r²SCAN run on low-density amorphous InGaZnO4 (5.53 g/cm³), O atom (bonded to 2 In and 1 Ga; 2.79 Å from the defect) at an O vacancy holding one H (charge +1; as H on metal; the missing O was bonded to 3 In and 1 Ga; nearest metals Ga at 1.9 Å, In at 2.2 Å, In at 2.4 Å, In at 2.6 Å and Zn at 3.3 Å) (remark: not checked against measurements; a learned potential made the glass; includes a lasting rearrangement of the glass; without the cell's charged background, about 0.2 eV higher per unit of positive charge; with the core hole its sign may differ) finished: initial-state contribution to the O 1s binding energy shift from the average over O atoms in the defect-free film = -0.23 eV, change in the atom's initial-state O 1s binding energy on introducing the defect = 0.00 eV
r²SCAN run on amorphous In-Zn mixed oxide with a molar In-to-Zn ratio of 1:1, O atom (bonded to 2 In and 2 Zn; 2.63 Å from the defect) at an O vacancy (charge 0; the missing O was bonded to 4 In; nearest metals In at 1.9 Å, In at 2.1 Å, In at 2.2 Å, In at 2.4 Å and Zn at 3.5 Å) (remark: not checked against measurements; a learned potential made the glass; it may ionize in a larger cell; with the core hole its sign may differ) finished: initial-state contribution to the O 1s binding energy shift from the average over O atoms in the defect-free film = 0.36 eV, change in the atom's initial-state O 1s binding energy on introducing the defect = 0.24 eV
r²SCAN run on amorphous In-Zn mixed oxide with a molar In-to-Zn ratio of 1:2, O atom (bonded to 1 In and 3 Zn; 3.89 Å from the defect) at an O vacancy (charge +2; the missing O was bonded to 3 In and 2 Zn; nearest metals Zn at 2.2 Å, In at 2.4 Å, In at 2.4 Å, Zn at 2.4 Å and In at 2.6 Å) (remark: not checked against measurements; a learned potential made the glass; without the cell's charged background, about 0.2 eV higher per unit of positive charge; with the core hole its sign may differ) finished: initial-state contribution to the O 1s binding energy shift from the average over O atoms in the defect-free film = 0.61 eV, change in the atom's initial-state O 1s binding energy on introducing the defect = 0.14 eV
r²SCAN run on amorphous indium gallium zinc oxide with an atomic ratio of In:Ga:Zn = 5:1:3, O atom (bonded to 4 In; 3.62 Å from the defect) at an O vacancy holding one H (charge -1; as H on metal; the missing O was bonded to 3 In and 1 Zn; nearest metals In at 1.7 Å, Zn at 2.1 Å, In at 2.5 Å, In at 2.6 Å and In at 3.4 Å) (remark: not checked against measurements; a learned potential made the glass; it may ionize in a larger cell; metals trap two of the electrons, and in HSE06 such forms are almost never as stable as charge +1; without the cell's charged background, about 0.2 eV higher per unit of positive charge; with the core hole its sign may differ) finished: initial-state contribution to the O 1s binding energy shift from the average over O atoms in the defect-free film = 0.49 eV, change in the atom's initial-state O 1s binding energy on introducing the defect = -0.02 eV
r²SCAN run on amorphous indium gallium zinc oxide with an atomic ratio of In:Ga:Zn = 1:3:6, O atom (bonded to 1 In, 1 Ga and 2 Zn; 2.41 Å from the defect) at an O vacancy holding one H (charge -1; as H on metal; the missing O was bonded to 2 In, 1 Ga and 1 Zn; nearest metals In at 2.0 Å, Zn at 2.0 Å, Ga at 2.5 Å, In at 2.6 Å and Zn at 3.1 Å) (remark: not checked against measurements; a learned potential made the glass; the structure isn't a minimum in HSE06; metals trap two of the electrons, and in HSE06 such forms are almost never as stable as charge +1; includes a lasting rearrangement of the glass; without the cell's charged background, about 0.2 eV higher per unit of positive charge; with the core hole its sign may differ) finished: initial-state contribution to the O 1s binding energy shift from the average over O atoms in the defect-free film = -0.24 eV, change in the atom's initial-state O 1s binding energy on introducing the defect = 0.13 eV
r²SCAN run on amorphous indium gallium zinc oxide with an atomic ratio of In:Ga:Zn = 1:4:1, O atom (of a hydroxyl; neighbours Ga at 1.85 Å (which has 4 O), In at 2.22 Å (6 O); H at 0.969 Å; 0.97 Å from the defect) at interstitial H (charge +1; as a hydroxyl; nearest metals Ga at 2.5 Å, In at 2.7 Å, Ga at 2.8 Å, In at 3.1 Å and Ga at 3.2 Å) (remark: not checked against measurements; a learned potential made the glass; without the cell's charged background, about 0.2 eV higher per unit of positive charge; with the core hole its sign may differ) finished: initial-state contribution to the O 1s binding energy shift from the average over O atoms in the defect-free film = 0.84 eV, change in the atom's initial-state O 1s binding energy on introducing the defect = 1.44 eV
r²SCAN run on amorphous Ga-Zn mixed oxide with a molar Ga-to-Zn ratio of 1:2, O atom (bonded to 2 Ga and 1 Zn; 3.85 Å from the defect) at an O vacancy (charge 0; the missing O was bonded to 1 Ga and 2 Zn; nearest metals Zn at 1.4 Å, Ga at 1.5 Å, Zn at 2.2 Å, Ga at 3.2 Å and Ga at 3.5 Å) (remark: not checked against measurements; a learned potential made the glass; with the core hole its sign may differ) finished: initial-state contribution to the O 1s binding energy shift from the average over O atoms in the defect-free film = 0.38 eV, change in the atom's initial-state O 1s binding energy on introducing the defect = 0.00 eV
r²SCAN run on amorphous indium gallium zinc oxide with an atomic ratio of In:Ga:Zn = 2:1:1, O atom (bonded to 1 In, 1 Ga and 1 Zn; to 2 In, 1 Ga and 1 Zn without the defect; 3.18 Å from the defect) at an O vacancy holding one H (charge +1; as H on metal; the missing O was bonded to 3 In and 1 Zn; nearest metals Zn at 1.9 Å, In at 2.2 Å, In at 2.4 Å, In at 2.6 Å and In at 3.5 Å) (remark: not checked against measurements; a learned potential made the glass; without the cell's charged background, about 0.2 eV higher per unit of positive charge; with the core hole its sign may differ) finished: initial-state contribution to the O 1s binding energy shift from the average over O atoms in the defect-free film = 0.59 eV, change in the atom's initial-state O 1s binding energy on introducing the defect = -0.14 eV
r²SCAN run on amorphous indium gallium zinc oxide with an atomic ratio of In:Ga:Zn = 1:1:4, O atom (bonded to 4 Zn; 3.40 Å from the defect) at an O vacancy (charge +2; the missing O was bonded to 1 In, 1 Ga and 2 Zn; nearest metals Zn at 1.7 Å, Zn at 2.1 Å, Ga at 2.3 Å, In at 2.7 Å and Zn at 3.1 Å) (remark: not checked against measurements; a learned potential made the glass; without the cell's charged background, about 0.2 eV higher per unit of positive charge; with the core hole its sign may differ) finished: initial-state contribution to the O 1s binding energy shift from the average over O atoms in the defect-free film = 0.39 eV, change in the atom's initial-state O 1s binding energy on introducing the defect = 0.74 eV
r²SCAN run on amorphous indium gallium zinc oxide with an atomic ratio of In:Ga:Zn = 1:1:2, O atom (bonded to 2 In, 1 Ga and 1 Zn; 3.86 Å from the defect) at interstitial H (charge -1; as H on metal; nearest metals Zn at 1.7 Å, Zn at 1.7 Å, Zn at 2.7 Å, In at 2.9 Å and Zn at 3.0 Å) (remark: not checked against measurements; a learned potential made the glass; usually not the lowest form at this charge; without the cell's charged background, about 0.2 eV higher per unit of positive charge; with the core hole its sign may differ) finished: initial-state contribution to the O 1s binding energy shift from the average over O atoms in the defect-free film = 0.06 eV, change in the atom's initial-state O 1s binding energy on introducing the defect = -0.04 eV
r²SCAN run on amorphous indium gallium zinc oxide with an atomic ratio of In:Ga:Zn = 2:1:2, O atom (bonded to 1 In, 2 Ga and 1 Zn; to 2 Ga and 1 Zn without the defect; 2.87 Å from the defect) at an O vacancy holding one H (charge -1; as H on metal; the missing O was bonded to 3 In and 1 Ga; nearest metals Ga at 1.6 Å, In at 2.2 Å, In at 2.4 Å, In at 2.5 Å and Ga at 3.4 Å) (remark: not checked against measurements; a learned potential made the glass; it may ionize in a larger cell; metals trap two of the electrons, and in HSE06 such forms are almost never as stable as charge +1; includes a lasting rearrangement of the glass; without the cell's charged background, about 0.2 eV higher per unit of positive charge; with the core hole its sign may differ) finished: initial-state contribution to the O 1s binding energy shift from the average over O atoms in the defect-free film = 0.46 eV, change in the atom's initial-state O 1s binding energy on introducing the defect = 0.56 eV
r²SCAN run on amorphous indium gallium zinc oxide with an atomic ratio of In:Ga:Zn = 3:1:1, O atom (bonded to 3 In; 3.95 Å from the defect) at an O vacancy (charge 0; the missing O was bonded to 2 In and 1 Ga; nearest metals Ga at 1.6 Å, In at 1.9 Å, In at 2.6 Å, In at 3.5 Å and In at 3.7 Å) (remark: not checked against measurements; a learned potential made the glass; it may ionize in a larger cell; with the core hole its sign may differ) finished: initial-state contribution to the O 1s binding energy shift from the average over O atoms in the defect-free film = -0.55 eV, change in the atom's initial-state O 1s binding energy on introducing the defect = -0.03 eV